Calculated properties

compound	symmetry	case	theory	remark	result	expt.
full-Heusler Co2MnSb	-	-	r2SCAN	-	calculated band gap 0.0 eV	-
tetradymite (Bi2Te2S)	No. 166	-	r2SCAN	-	high-frequency relative permittivity 17.80	-
hexagonal BaPd3As4	No. 191	-	r2SCAN	-	calculated band gap 0.0 eV	-
trigonal Ge3Te2Se	No. 156	-	r2SCAN+D4	-	effective mass of electrons 0.21 mₑ	-
ZrRh6SiB3	P-6m2	-	r2SCAN	-	density 9.46 g/cc; energy relative to the most stable decomposition products 188 meV atom⁻¹; cohesive energy 6.12 eV atom⁻¹; density of states at the Fermi level 0.59 per eV per atom	-
BiBr3	Cmcm	-	HSE06+D3	-	enthalpy of formation -0.7 eV atom⁻¹	BiBr3 (P21/c): formation enthalpy -276.1 kJ/mol (298 K)
tetragonal Na2HgI4	No. 121	-	r2SCAN+rVV10	without LO-TO splitting	highest-frequency Γ mode without LO–TO splitting 166 cm-1	-
tetragonal SrPd2Ga2	No. 139	wavelength: 633, thickness: 10	PBEsol	-	minimum plasma frequency over polarization directions 5.46 eV; reflectivity at 633 nm 74 %; −ε′/ε″ (633 nm) 1.42; CIELAB lightness 84; a* 2; CIELAB b* 19	-